Computed values

Calculations on Al3 Te5 Tl1 [Cc] with DFT (r2SCAN) yield a mass per unit volume of 4.74 g cm⁻³, an E_compound − E_competing phases of 11 meV/atom and a cohesive energy per atom of 3.24 eV/atom.